Relaxed structures from a DFT study of Nb on Si's site at the threading edge (a-type) dislocation in SiC (P63mc)

They can include metastable forms and reference structures, such as a clean host or a free molecule. Learned potentials proposed many of the starting structures, and made any amorphous part.

The defect in the dipole's cell (C240NbSi239, net moment 1 μB), relaxed in r2SCAN:
480
Lattice="13.9724 -16.1839 0.0157 16.7774 16.1839 -0.0009 0 0 10.0766" pbc="T T T"
Si 3.01 -3.271 0.006
Si 8.905 -3.334 0.008
Si 11.854 -3.2 0.008
Si 9.948 -0.525 0.008
Si 12.961 -0.445 0.007
Si 16.019 -0.381 0.013
Si 23.342 -0.286 0.015
Si 4.048 2.111 0.009
Si 7.646 2.098 0.023
Si 10.846 2.242 0.004
Si 19.815 2.575 0.009
Si 9.008 4.913 0.001
Si 21.184 5.192 0.008
Si 16.812 13.046 0
Si 4.809 -0.772 0.076
Si 7.115 -0.804 0.112
Si 19.151 -0.234 0.081
C 5.96 -3.473 1.85
C 22.57 2.49 1.849
C 14.844 -13.964 1.899
C 13.496 -11.273 1.897
C 16.627 -11.309 1.907
C 10.427 -11.25 1.888
C 8.996 -8.597 1.883
C 12.038 -8.605 1.892
C 15.118 -8.584 1.9
C 18.234 -8.564 1.906
C 21.333 -8.543 1.908
C 7.484 -6.012 1.876
C 10.505 -5.965 1.887
C 13.533 -5.903 1.895
C 16.623 -5.836 1.899
C 22.908 -5.775 1.903
C 19.76 -5.734 1.91
C 8.911 -3.369 1.884
C 3.025 -3.264 1.887
C 11.855 -3.226 1.896
C 14.891 -3.162 1.898
C 24.611 -3.071 1.907
C 18.034 -3.036 1.906
C 21.397 -3.019 1.884
C 7.303 -0.764 1.935
C 4.68 -0.68 1.926
C 1.838 -0.492 1.875
C 10.036 -0.547 1.887
C 12.972 -0.455 1.893
C 15.986 -0.387 1.899
C 26.533 -0.412 1.899
C 29.592 -0.443 1.897
C 23.431 -0.288 1.903
C 18.978 -0.069 1.922
C 4.103 2.1 1.896
C 7.5 2.057 1.904
C 10.77 2.213 1.895
C 13.871 2.301 1.885
C 25.498 2.313 1.879
C 28.515 2.252 1.891
C 16.821 2.426 1.867
C 19.745 2.564 1.852
C 5.818 4.816 1.893
C 8.975 4.885 1.901
C 12.101 4.974 1.892
C 15.151 5.047 1.884
C 24.184 5.023 1.88
C 18.163 5.104 1.88
C 21.18 5.138 1.875
C 22.723 7.647 1.876
C 10.472 7.667 1.892
C 13.561 7.702 1.888
C 16.613 7.718 1.884
C 19.652 7.693 1.879
C 21.201 10.215 1.874
C 18.179 10.331 1.883
C 12.056 10.389 1.888
C 15.14 10.378 1.885
C 16.819 13.032 1.887
C 13.766 13.063 1.887
Si 13.21 -14.859 2.526
Si 11.918 -12.16 2.524
Si 15.017 -12.182 2.523
Si 10.498 -9.492 2.523
Si 13.566 -9.492 2.525
Si 16.67 -9.491 2.525
Si 19.788 -9.509 2.525
Si 9 -6.863 2.522
Si 5.948 -6.823 2.521
Si 12.031 -6.838 2.524
Si 15.098 -6.781 2.525
Si 18.215 -6.713 2.526
Si 21.329 -6.685 2.53
Si 4.451 -4.251 2.515
Si 7.456 -4.297 2.515
Si 10.424 -4.216 2.522
Si 13.416 -4.117 2.524
Si 16.518 -4.021 2.525
Si 22.977 -3.963 2.539
Si 26.14 -4.003 2.533
Si 19.726 -3.862 2.537
Si 5.981 -1.772 2.511
Si 8.732 -1.626 2.521
Si 3.193 -1.503 2.533
Si 11.573 -1.44 2.521
Si 14.565 -1.372 2.514
Si 24.908 -1.285 2.541
Si 28.005 -1.345 2.53
Si 17.694 -1.221 2.51
Si 5.705 0.98 2.472
Si 9.28 1.172 2.505
Si 2.369 1.257 2.505
Si 12.433 1.32 2.514
Si 15.463 1.396 2.512
Si 26.925 1.359 2.526
Si 23.926 1.482 2.518
Si 18.366 1.581 2.471
Si 4.207 3.916 2.501
Si 7.418 3.895 2.501
Si 10.591 4.017 2.511
Si 13.68 4.092 2.515
Si 25.644 4.079 2.518
Si 16.693 4.177 2.511
Si 22.634 4.192 2.511
Si 19.7 4.253 2.513
Si 8.93 6.721 2.516
Si 12.037 6.776 2.517
Si 15.099 6.816 2.518
Si 18.133 6.837 2.519
Si 21.181 6.843 2.521
Si 24.228 6.755 2.519
Si 19.666 9.414 2.52
Si 10.486 9.484 2.516
Si 13.588 9.487 2.517
Si 16.643 9.471 2.519
Si 15.259 12.148 2.518
Si 18.27 12.08 2.521
Si 17.065 14.806 2.516
Si 21.858 -1.329 2.591
Nb 21.112 1.075 2.591
C 5.96 -1.862 4.327
C 13.259 -14.864 4.425
C 11.941 -12.169 4.42
C 15.035 -12.185 4.423
C 10.506 -9.503 4.414
C 13.574 -9.499 4.421
C 16.677 -9.493 4.428
C 19.791 -9.521 4.434
C 9.002 -6.876 4.406
C 12.03 -6.851 4.415
C 5.944 -6.833 4.401
C 15.093 -6.789 4.425
C 18.217 -6.715 4.433
C 21.328 -6.69 4.437
C 4.445 -4.279 4.387
C 7.457 -4.329 4.391
C 10.42 -4.242 4.405
C 13.393 -4.133 4.419
C 16.497 -4.037 4.43
C 26.165 -4.016 4.434
C 19.733 -3.831 4.443
C 8.757 -1.703 4.401
C 3.237 -1.525 4.407
C 11.528 -1.468 4.415
C 14.503 -1.401 4.412
C 28.067 -1.358 4.424
C 17.596 -1.296 4.401
C 22.018 -1.297 4.38
C 24.994 -1.308 4.425
C 5.652 1.059 4.416
C 9.255 1.174 4.423
C 2.408 1.26 4.416
C 12.378 1.308 4.42
C 26.975 1.347 4.419
C 15.4 1.383 4.417
C 23.975 1.424 4.41
C 18.29 1.591 4.401
C 4.212 3.925 4.411
C 7.409 3.868 4.415
C 10.576 4.006 4.416
C 13.658 4.077 4.416
C 25.662 4.059 4.413
C 16.669 4.166 4.41
C 22.656 4.195 4.395
C 19.667 4.268 4.395
C 8.923 6.708 4.419
C 12.032 6.765 4.417
C 15.094 6.806 4.412
C 18.124 6.835 4.403
C 21.177 6.834 4.399
C 24.232 6.75 4.405
C 19.664 9.403 4.398
C 10.489 9.475 4.421
C 13.596 9.477 4.415
C 16.648 9.465 4.407
C 15.286 12.138 4.41
C 18.289 12.069 4.4
C 17.119 14.79 4.411
C 22.983 -3.966 4.451
C 21.105 1.593 4.455
Si 14.875 -13.97 5.047
Si 10.438 -11.262 5.044
Si 13.509 -11.282 5.043
Si 16.634 -11.314 5.04
Si 8.996 -8.609 5.042
Si 12.04 -8.616 5.043
Si 15.118 -8.593 5.043
Si 18.235 -8.573 5.045
Si 21.332 -8.553 5.047
Si 7.48 -6.033 5.042
Si 10.498 -5.984 5.043
Si 13.521 -5.916 5.043
Si 16.612 -5.849 5.045
Si 19.763 -5.738 5.045
Si 5.955 -3.521 5.045
Si 8.899 -3.425 5.048
Si 3.05 -3.28 5.034
Si 11.824 -3.244 5.042
Si 14.855 -3.177 5.043
Si 18.003 -3.063 5.05
Si 24.65 -3.081 5.049
Si 4.794 -0.699 5.002
Si 12.895 -0.468 5.048
Si 15.864 -0.375 5.05
Si 26.609 -0.421 5.046
Si 23.525 -0.339 5.027
Si 7.491 2.014 5.039
Si 4.104 2.113 5.022
Si 10.743 2.207 5.039
Si 28.55 2.241 5.046
Si 13.828 2.289 5.044
Si 25.521 2.29 5.048
Si 22.594 2.454 5.038
Si 19.712 2.553 5.046
Si 5.817 4.804 5.03
Si 8.966 4.863 5.028
Si 12.089 4.963 5.035
Si 15.139 5.036 5.04
Si 24.192 5.011 5.037
Si 18.15 5.101 5.038
Si 21.177 5.11 5.031
Si 22.718 7.633 5.039
Si 10.472 7.656 5.034
Si 13.564 7.693 5.037
Si 16.614 7.712 5.038
Si 19.651 7.681 5.038
Si 21.199 10.199 5.039
Si 18.189 10.323 5.036
Si 12.071 10.379 5.036
Si 15.154 10.371 5.037
Si 16.854 13.023 5.036
Si 13.804 13.057 5.034
Si 22.913 -5.78 5.054
Si 21.432 -2.944 5.071
Si 7.274 -1.028 5.099
Si 9.961 -0.564 5.063
Si 1.916 -0.502 5.056
Si 29.66 -0.453 5.053
Si 18.657 -0.043 5.111
Si 16.78 2.42 5.058
C 14.865 -13.966 6.941
C 13.503 -11.27 6.933
C 16.626 -11.306 6.935
C 10.437 -11.247 6.929
C 9.004 -8.58 6.922
C 12.04 -8.596 6.93
C 15.117 -8.584 6.936
C 18.234 -8.575 6.944
C 21.333 -8.55 6.946
C 7.486 -5.999 6.916
C 10.496 -5.948 6.925
C 13.523 -5.896 6.933
C 16.617 -5.844 6.942
C 19.753 -5.742 6.944
C 5.955 -3.498 6.907
C 8.872 -3.352 6.914
C 3.042 -3.278 6.904
C 11.817 -3.219 6.926
C 14.864 -3.162 6.934
C 18.008 -3.064 6.945
C 24.601 -3.064 6.947
C 5.134 -0.783 6.875
C 6.773 -0.808 6.889
C 2.037 -0.507 6.938
C 9.806 -0.55 6.941
C 12.868 -0.464 6.933
C 15.905 -0.404 6.93
C 26.603 -0.418 6.936
C 29.681 -0.45 6.941
C 18.938 -0.297 6.896
C 23.554 -0.335 6.911
C 4.106 2.116 6.926
C 7.582 2.09 6.936
C 10.79 2.229 6.935
C 28.541 2.248 6.935
C 13.868 2.298 6.934
C 25.518 2.302 6.931
C 16.852 2.378 6.938
C 22.627 2.548 6.899
C 19.731 2.587 6.908
C 5.828 4.797 6.932
C 8.992 4.9 6.924
C 12.106 4.986 6.927
C 15.159 5.04 6.927
C 18.156 5.122 6.916
C 24.204 5.054 6.915
C 21.18 5.174 6.899
C 10.47 7.68 6.93
C 13.566 7.707 6.927
C 16.613 7.729 6.921
C 19.647 7.712 6.913
C 22.724 7.67 6.914
C 21.197 10.224 6.912
C 18.183 10.339 6.916
C 12.055 10.397 6.93
C 15.147 10.387 6.924
C 16.849 13.034 6.919
C 13.781 13.067 6.924
C 22.884 -5.743 6.953
C 21.315 -2.877 6.967
Si 4.581 -2.492 7.546
Si 22.329 0.848 7.538
Si 16.519 -13.109 7.569
Si 13.355 -13.048 7.567
Si 11.988 -10.369 7.564
Si 15.081 -10.388 7.564
Si 18.227 -10.43 7.566
Si 8.961 -10.315 7.563
Si 7.488 -7.714 7.562
Si 10.52 -7.704 7.564
Si 13.567 -7.689 7.564
Si 16.662 -7.668 7.565
Si 19.776 -7.612 7.566
Si 5.958 -5.182 7.563
Si 8.963 -5.098 7.567
Si 11.968 -5.005 7.562
Si 15.025 -4.963 7.563
Si 18.137 -4.884 7.565
Si 24.49 -4.864 7.568
Si 21.315 -4.782 7.568
Si 7.344 -2.547 7.569
Si 10.247 -2.331 7.564
Si 13.257 -2.255 7.562
Si 16.332 -2.195 7.564
Si 26.257 -2.19 7.567
Si 19.517 -2.066 7.562
Si 23.078 -2.078 7.569
Si 3.757 0.341 7.566
Si 8.088 0.337 7.586
Si 0.561 0.447 7.559
Si 11.23 0.453 7.57
Si 14.285 0.521 7.571
Si 25.159 0.538 7.565
Si 28.21 0.481 7.57
Si 17.275 0.62 7.584
Si 20.114 0.908 7.553
Si 5.836 2.927 7.569
Si 9.121 3.092 7.558
Si 12.272 3.195 7.562
Si 27.071 3.173 7.566
Si 15.307 3.268 7.57
Si 24.127 3.326 7.56
Si 18.246 3.398 7.569
Si 21.191 3.483 7.554
Si 7.386 5.773 7.553
Si 10.518 5.861 7.555
Si 13.61 5.923 7.558
Si 16.641 5.979 7.56
Si 19.659 5.996 7.559
Si 22.714 5.956 7.56
Si 21.189 8.512 7.559
Si 8.905 8.592 7.555
Si 12.02 8.599 7.556
Si 15.098 8.616 7.557
Si 18.143 8.596 7.557
Si 19.729 11.161 7.556
Si 13.635 11.288 7.554
Si 16.705 11.266 7.555
Si 18.425 13.903 7.555
Si 15.382 13.962 7.553
C 8.95 -10.309 9.445
C 7.492 -7.697 9.441
C 5.962 -5.151 9.434
C 8.981 -5.079 9.449
C 4.524 -2.477 9.429
C 7.402 -2.504 9.434
C 3.568 0.37 9.435
C 8.287 0.377 9.442
C 20.406 0.895 9.437
C 22.037 0.86 9.431
C 15.353 3.282 9.448
C 24.095 3.328 9.427
C 18.29 3.397 9.43
C 21.196 3.53 9.415
C 16.653 5.983 9.445
C 19.661 6.014 9.437
C 22.718 5.975 9.436
C 21.194 8.525 9.44
C 15.095 8.623 9.45
C 18.139 8.604 9.444
C 19.715 11.168 9.445
C 16.688 11.275 9.449
C 18.375 13.915 9.446
C 15.333 13.97 9.448
C 14.435 -15.724 9.459
C 16.49 -13.099 9.472
C 13.319 -13.037 9.462
C 11.975 -10.359 9.456
C 15.071 -10.379 9.466
C 18.227 -10.43 9.473
C 10.523 -7.695 9.451
C 13.569 -7.677 9.46
C 16.666 -7.66 9.467
C 19.776 -7.602 9.473
C 22.878 -7.588 9.473
C 11.985 -4.987 9.457
C 15.043 -4.948 9.462
C 18.151 -4.869 9.469
C 24.476 -4.858 9.47
C 21.315 -4.785 9.469
C 10.3 -2.306 9.453
C 13.311 -2.237 9.459
C 16.386 -2.177 9.465
C 26.208 -2.185 9.467
C 23.024 -2.084 9.476
C 19.576 -2.048 9.49
C 11.343 0.476 9.451
C 14.387 0.536 9.458
C 28.126 0.49 9.461
C 17.439 0.617 9.452
C 25.03 0.551 9.46
C 5.841 2.887 9.466
C 9.155 3.109 9.465
C 12.314 3.211 9.457
C 27.035 3.186 9.451
C 7.388 5.776 9.46
C 10.529 5.872 9.459
C 13.623 5.933 9.452
C 12.018 8.607 9.454
C 13.617 11.296 9.451
Si 14.814 -13.96 10.086
Si 13.482 -11.263 10.083
Si 16.61 -11.301 10.086
Si 10.416 -11.237 10.081
Si 8.996 -8.574 10.081
Si 12.034 -8.589 10.082
Si 15.112 -8.577 10.083
Si 18.233 -8.571 10.084
Si 21.333 -8.543 10.086
Si 7.485 -5.978 10.081
Si 10.504 -5.94 10.082
Si 13.534 -5.884 10.081
Si 16.626 -5.832 10.081
Si 19.754 -5.744 10.085
Si 22.887 -5.744 10.081
Si 5.955 -3.435 10.064
Si 14.901 -3.144 10.082
Si 24.575 -3.05 10.086
Si 18.043 -3.043 10.084
Si 21.322 -2.925 10.067
Si 1.906 -0.496 10.068
Si 26.5 -0.403 10.087
Si 29.596 -0.439 10.087
Si 13.928 2.313 10.078
Si 25.46 2.319 10.076
Si 28.489 2.257 10.083
Si 16.923 2.395 10.07
Si 22.564 2.542 10.08
Si 5.828 4.796 10.07
Si 12.127 4.998 10.076
Si 15.182 5.053 10.076
Si 18.184 5.123 10.081
Si 24.184 5.052 10.081
Si 10.477 7.687 10.073
Si 13.57 7.717 10.075
Si 16.619 7.732 10.077
Si 19.652 7.724 10.079
Si 22.727 7.68 10.079
Si 21.202 10.244 10.078
Si 18.173 10.344 10.078
Si 12.047 10.407 10.072
Si 15.136 10.394 10.075
Si 13.747 13.079 10.073

The defect in the dipole's cell (C240NbSi239, net moment 1 μB), relaxed in r2SCAN:
480
Lattice="13.9724 -16.1839 0.0157 16.7774 16.1839 -0.0009 0 0 10.0766" pbc="T T T"
Si 13.486 -11.262 0.013
Si 10.422 -11.238 0.015
Si 8.998 -8.573 0.013
Si 12.036 -8.589 0.01
Si 7.485 -5.979 0.009
Si 10.504 -5.94 0.008
Si 3.011 -3.273 0.009
Si 8.903 -3.333 0.01
Si 11.85 -3.199 0.007
Si 24.586 -3.057 0.018
Si 9.942 -0.523 0.006
Si 26.521 -0.407 0.024
Si 29.605 -0.441 0.017
Si 19.136 -0.261 0.035
Si 4.052 2.112 0.012
Si 7.645 2.101 0.023
Si 25.473 2.314 0.021
Si 28.497 2.256 0.015
Si 24.19 5.056 0.02
Si 21.185 5.192 0.018
Si 19.651 7.721 0.006
Si 22.728 7.679 0.01
Si 21.202 10.242 0.005
Si 18.174 10.341 0.003
Si 16.815 13.044 0.003
Si 13.753 13.076 0.002
Si 4.808 -0.773 0.078
Si 7.112 -0.804 0.113
Si 23.392 -0.311 0.085
Si 22.57 2.561 0.074
C 19.749 2.544 1.837
C 14.851 -13.964 1.903
C 10.431 -11.253 1.898
C 13.499 -11.274 1.902
C 16.631 -11.307 1.91
C 8.998 -8.599 1.891
C 12.039 -8.606 1.897
C 15.118 -8.585 1.902
C 18.236 -8.555 1.906
C 21.332 -8.531 1.909
C 7.484 -6.014 1.88
C 10.503 -5.966 1.89
C 13.53 -5.905 1.895
C 16.618 -5.839 1.897
C 19.763 -5.709 1.91
C 22.896 -5.738 1.907
C 5.959 -3.476 1.852
C 8.906 -3.368 1.886
C 3.026 -3.268 1.89
C 11.849 -3.225 1.895
C 14.881 -3.164 1.893
C 24.627 -3.08 1.91
C 18.013 -3.047 1.895
C 21.38 -2.882 1.898
C 7.296 -0.761 1.939
C 4.679 -0.682 1.928
C 1.843 -0.493 1.878
C 10.028 -0.545 1.885
C 12.958 -0.455 1.886
C 15.954 -0.39 1.885
C 26.562 -0.415 1.909
C 29.605 -0.445 1.902
C 23.517 -0.32 1.937
C 18.892 -0.115 1.853
C 4.109 2.1 1.899
C 7.502 2.06 1.904
C 10.769 2.216 1.891
C 13.87 2.301 1.878
C 25.506 2.307 1.896
C 28.523 2.251 1.9
C 16.835 2.408 1.854
C 22.591 2.477 1.921
C 5.819 4.822 1.894
C 8.974 4.891 1.9
C 12.097 4.977 1.889
C 15.152 5.04 1.878
C 24.193 5.021 1.894
C 18.159 5.099 1.872
C 21.186 5.124 1.885
C 22.724 7.641 1.884
C 10.467 7.678 1.892
C 13.562 7.699 1.887
C 16.612 7.714 1.882
C 19.653 7.686 1.881
C 21.202 10.211 1.878
C 18.18 10.326 1.885
C 12.059 10.385 1.89
C 15.141 10.374 1.887
C 16.823 13.029 1.89
C 13.773 13.06 1.892
Si 13.219 -14.86 2.532
Si 11.925 -12.161 2.532
Si 15.022 -12.181 2.527
Si 10.501 -9.493 2.531
Si 13.568 -9.492 2.529
Si 16.674 -9.486 2.527
Si 19.79 -9.5 2.526
Si 9.001 -6.863 2.528
Si 5.948 -6.826 2.526
Si 12.031 -6.838 2.527
Si 15.096 -6.782 2.525
Si 18.218 -6.699 2.526
Si 21.327 -6.664 2.53
Si 4.451 -4.254 2.518
Si 7.455 -4.298 2.518
Si 10.421 -4.215 2.523
Si 13.409 -4.119 2.522
Si 16.508 -4.028 2.521
Si 26.145 -4.012 2.536
Si 22.96 -3.897 2.546
Si 19.727 -3.815 2.536
Si 5.978 -1.775 2.513
Si 8.726 -1.623 2.522
Si 3.195 -1.506 2.536
Si 11.563 -1.439 2.519
Si 14.544 -1.376 2.51
Si 17.641 -1.254 2.495
Si 28.023 -1.349 2.538
Si 5.715 0.976 2.472
Si 9.279 1.177 2.504
Si 2.376 1.256 2.508
Si 12.43 1.321 2.509
Si 15.461 1.391 2.502
Si 23.952 1.448 2.545
Si 26.938 1.355 2.538
Si 18.376 1.549 2.471
Si 4.212 3.918 2.502
Si 7.418 3.899 2.501
Si 10.588 4.021 2.509
Si 13.676 4.091 2.51
Si 25.653 4.071 2.534
Si 16.691 4.164 2.505
Si 19.686 4.26 2.512
Si 8.927 6.73 2.515
Si 12.032 6.781 2.516
Si 15.098 6.811 2.516
Si 18.129 6.835 2.518
Si 21.182 6.837 2.528
Si 24.233 6.756 2.532
Si 19.667 9.41 2.523
Si 10.477 9.502 2.518
Si 13.589 9.482 2.518
Si 16.642 9.468 2.52
Si 15.263 12.144 2.521
Si 18.272 12.076 2.523
Si 17.073 14.804 2.52
Si 24.95 -1.312 2.551
Si 21.828 -1.083 2.634
Si 21.111 1.574 2.611
Si 22.655 4.209 2.553
C 5.958 -1.864 4.33
C 13.264 -14.865 4.432
C 11.944 -12.17 4.428
C 15.039 -12.185 4.427
C 10.507 -9.505 4.422
C 13.575 -9.499 4.425
C 16.679 -9.49 4.429
C 19.792 -9.516 4.435
C 9.003 -6.876 4.411
C 12.029 -6.852 4.418
C 5.945 -6.835 4.406
C 15.092 -6.789 4.425
C 18.218 -6.707 4.433
C 21.328 -6.682 4.437
C 4.445 -4.282 4.39
C 7.455 -4.33 4.394
C 10.416 -4.242 4.406
C 13.388 -4.135 4.417
C 16.491 -4.035 4.425
C 26.172 -4.022 4.437
C 19.734 -3.817 4.44
C 8.753 -1.702 4.402
C 3.238 -1.528 4.41
C 11.522 -1.468 4.412
C 14.496 -1.4 4.406
C 28.074 -1.359 4.432
C 17.587 -1.283 4.386
C 21.952 -1.26 4.406
C 25.006 -1.32 4.43
C 5.657 1.057 4.417
C 9.252 1.175 4.421
C 2.412 1.26 4.419
C 12.373 1.308 4.414
C 26.977 1.346 4.432
C 15.397 1.378 4.405
C 23.976 1.412 4.427
C 18.294 1.589 4.375
C 21.087 1.648 4.413
C 4.214 3.926 4.413
C 7.408 3.87 4.415
C 10.573 4.008 4.413
C 13.655 4.076 4.41
C 25.663 4.055 4.429
C 16.666 4.162 4.402
C 22.667 4.205 4.423
C 19.652 4.291 4.39
C 8.921 6.712 4.418
C 12.029 6.766 4.415
C 15.093 6.804 4.409
C 18.117 6.842 4.401
C 21.179 6.834 4.406
C 24.237 6.752 4.417
C 19.664 9.401 4.401
C 10.489 9.477 4.422
C 13.598 9.474 4.415
C 16.647 9.466 4.407
C 15.289 12.136 4.413
C 18.29 12.066 4.403
C 17.124 14.788 4.415
C 22.988 -3.961 4.454
Si 13.513 -11.282 5.048
Si 16.637 -11.312 5.042
Si 12.042 -8.616 5.048
Si 15.12 -8.591 5.045
Si 18.237 -8.566 5.045
Si 21.331 -8.545 5.047
Si 7.48 -6.033 5.046
Si 10.498 -5.983 5.046
Si 13.52 -5.915 5.044
Si 16.611 -5.845 5.043
Si 19.765 -5.722 5.041
Si 5.954 -3.522 5.048
Si 8.896 -3.424 5.05
Si 3.05 -3.282 5.037
Si 11.82 -3.243 5.041
Si 14.85 -3.175 5.038
Si 17.999 -3.05 5.035
Si 24.655 -3.09 5.05
Si 21.443 -2.914 5.05
Si 4.793 -0.701 5.004
Si 12.892 -0.469 5.042
Si 15.882 -0.385 5.03
Si 23.499 -0.367 5.003
Si 18.799 -0.067 5.015
Si 7.491 2.017 5.038
Si 4.108 2.113 5.024
Si 10.741 2.209 5.036
Si 13.827 2.285 5.035
Si 16.785 2.406 5.036
Si 22.573 2.434 5.016
Si 19.707 2.563 5.01
Si 5.818 4.809 5.031
Si 8.964 4.867 5.027
Si 12.086 4.963 5.032
Si 15.136 5.032 5.033
Si 18.137 5.109 5.032
Si 21.173 5.11 5.034
Si 22.72 7.632 5.046
Si 10.47 7.659 5.033
Si 13.562 7.691 5.036
Si 16.608 7.715 5.036
Si 19.648 7.68 5.039
Si 21.199 10.198 5.043
Si 18.189 10.321 5.038
Si 12.072 10.375 5.038
Si 15.154 10.37 5.038
Si 16.856 13.021 5.039
Si 13.807 13.054 5.038
Si 14.88 -13.97 5.051
Si 10.442 -11.265 5.053
Si 9 -8.607 5.05
Si 22.914 -5.77 5.051
Si 7.27 -1.024 5.099
Si 9.957 -0.563 5.063
Si 1.919 -0.503 5.06
Si 29.665 -0.454 5.059
Si 26.611 -0.427 5.054
Si 28.553 2.239 5.054
Si 25.517 2.283 5.06
Si 24.199 5.014 5.056
C 14.868 -13.965 6.945
C 13.506 -11.269 6.939
C 16.629 -11.304 6.938
C 10.441 -11.248 6.939
C 9.006 -8.58 6.93
C 12.04 -8.597 6.935
C 15.117 -8.584 6.938
C 18.235 -8.57 6.944
C 21.332 -8.545 6.946
C 7.485 -6.001 6.92
C 10.495 -5.948 6.928
C 13.521 -5.898 6.934
C 16.614 -5.844 6.94
C 19.754 -5.735 6.943
C 5.954 -3.5 6.909
C 8.87 -3.353 6.916
C 3.042 -3.28 6.907
C 11.812 -3.22 6.925
C 14.856 -3.165 6.929
C 17.999 -3.067 6.933
C 5.133 -0.784 6.877
C 6.771 -0.809 6.89
C 2.041 -0.508 6.942
C 9.797 -0.549 6.94
C 12.852 -0.466 6.928
C 29.69 -0.45 6.946
C 15.871 -0.411 6.914
C 23.64 -0.424 6.881
C 26.62 -0.418 6.946
C 18.847 -0.317 6.865
C 4.108 2.117 6.928
C 7.579 2.091 6.936
C 10.784 2.23 6.932
C 28.545 2.248 6.943
C 13.858 2.296 6.926
C 25.517 2.302 6.948
C 16.839 2.373 6.92
C 19.698 2.632 6.886
C 22.628 2.587 6.894
C 5.828 4.801 6.932
C 8.989 4.903 6.923
C 12.102 4.986 6.924
C 15.154 5.038 6.921
C 18.143 5.135 6.912
C 24.21 5.056 6.936
C 21.177 5.174 6.908
C 10.468 7.682 6.93
C 13.565 7.704 6.926
C 16.609 7.733 6.92
C 19.646 7.71 6.915
C 22.723 7.667 6.922
C 21.197 10.221 6.916
C 18.184 10.338 6.917
C 12.061 10.389 6.932
C 15.147 10.386 6.925
C 16.851 13.033 6.922
C 13.786 13.065 6.928
C 22.884 -5.741 6.954
C 24.618 -3.091 6.951
C 21.323 -2.876 6.959
Si 4.58 -2.492 7.548
Si 19.502 -2.066 7.545
Si 19.942 0.935 7.47
Si 16.523 -13.107 7.572
Si 13.36 -13.047 7.573
Si 11.992 -10.368 7.57
Si 15.083 -10.386 7.567
Si 18.228 -10.425 7.567
Si 8.968 -10.312 7.576
Si 7.489 -7.715 7.569
Si 10.523 -7.703 7.569
Si 13.567 -7.689 7.566
Si 16.662 -7.666 7.565
Si 19.777 -7.604 7.566
Si 22.876 -7.587 7.572
Si 5.957 -5.183 7.566
Si 8.963 -5.097 7.57
Si 11.967 -5.004 7.563
Si 15.022 -4.963 7.561
Si 18.134 -4.882 7.558
Si 24.496 -4.881 7.571
Si 21.314 -4.774 7.572
Si 7.342 -2.547 7.571
Si 10.244 -2.33 7.564
Si 13.251 -2.255 7.558
Si 16.322 -2.195 7.554
Si 26.264 -2.194 7.573
Si 23.095 -2.129 7.574
Si 3.759 0.342 7.568
Si 8.084 0.338 7.586
Si 0.568 0.447 7.564
Si 11.222 0.454 7.566
Si 14.269 0.517 7.559
Si 25.178 0.532 7.581
Si 28.223 0.48 7.577
Si 17.235 0.605 7.556
Si 5.837 2.93 7.57
Si 9.118 3.095 7.556
Si 12.265 3.196 7.556
Si 27.077 3.173 7.576
Si 15.297 3.264 7.557
Si 24.138 3.332 7.588
Si 18.209 3.414 7.558
Si 21.17 3.487 7.566
Si 7.385 5.779 7.553
Si 10.515 5.864 7.553
Si 13.606 5.92 7.555
Si 16.629 5.985 7.557
Si 19.65 5.997 7.562
Si 22.715 5.956 7.571
Si 21.189 8.51 7.563
Si 12.021 8.594 7.556
Si 15.094 8.617 7.557
Si 18.14 8.595 7.558
Si 19.729 11.159 7.559
Si 13.637 11.286 7.557
Si 16.705 11.264 7.557
Si 18.427 13.903 7.558
Si 15.386 13.961 7.557
Nb 22.252 0.779 7.665
C 7.492 -7.7 9.448
C 5.962 -5.153 9.438
C 4.524 -2.478 9.431
C 7.4 -2.505 9.437
C 3.57 0.371 9.437
C 8.281 0.378 9.442
C 11.336 0.477 9.447
C 14.377 0.536 9.447
C 17.425 0.615 9.426
C 20.45 0.864 9.381
C 15.351 3.279 9.437
C 18.289 3.389 9.421
C 21.204 3.522 9.429
C 13.622 5.932 9.449
C 16.651 5.98 9.441
C 19.661 6.009 9.44
C 22.719 5.97 9.447
C 21.194 8.521 9.444
C 15.095 8.621 9.449
C 18.139 8.6 9.446
C 19.716 11.165 9.448
C 18.377 13.914 9.449
C 14.441 -15.723 9.463
C 16.494 -13.097 9.475
C 13.323 -13.037 9.467
C 11.978 -10.36 9.463
C 15.073 -10.379 9.469
C 18.228 -10.425 9.474
C 8.954 -10.31 9.457
C 10.523 -7.695 9.457
C 13.568 -7.678 9.463
C 16.665 -7.658 9.467
C 19.776 -7.592 9.473
C 22.876 -7.578 9.475
C 8.98 -5.08 9.452
C 11.983 -4.987 9.458
C 15.04 -4.948 9.459
C 18.147 -4.868 9.463
C 24.479 -4.859 9.472
C 21.314 -4.765 9.477
C 10.296 -2.305 9.453
C 13.305 -2.236 9.455
C 16.377 -2.178 9.456
C 26.216 -2.185 9.473
C 23.033 -2.08 9.482
C 19.565 -2.05 9.468
C 25.045 0.549 9.48
C 28.137 0.491 9.468
C 5.842 2.89 9.467
C 9.152 3.112 9.464
C 12.31 3.213 9.453
C 27.039 3.185 9.462
C 24.095 3.323 9.461
C 7.387 5.782 9.46
C 10.527 5.876 9.457
C 12.018 8.606 9.454
C 13.619 11.294 9.454
C 16.689 11.273 9.451
C 15.338 13.969 9.453
C 22.012 0.844 9.671
Si 14.82 -13.96 10.09
Si 16.613 -11.298 10.089
Si 15.114 -8.576 10.085
Si 18.234 -8.564 10.085
Si 21.332 -8.534 10.088
Si 13.532 -5.884 10.082
Si 16.624 -5.831 10.079
Si 19.754 -5.731 10.087
Si 22.882 -5.73 10.088
Si 5.954 -3.436 10.067
Si 14.894 -3.144 10.078
Si 18.031 -3.046 10.075
Si 21.318 -2.898 10.084
Si 1.91 -0.496 10.072
Si 12.953 -0.444 10.079
Si 16.006 -0.383 10.078
Si 10.842 2.244 10.077
Si 13.923 2.312 10.07
Si 16.916 2.384 10.06
Si 19.814 2.566 10.058
Si 5.829 4.802 10.071
Si 9.006 4.917 10.077
Si 12.124 4.999 10.073
Si 15.178 5.048 10.071
Si 18.179 5.119 10.077
Si 10.473 7.693 10.073
Si 13.569 7.714 10.074
Si 16.617 7.729 10.077
Si 12.048 10.404 10.075
Si 15.137 10.392 10.077
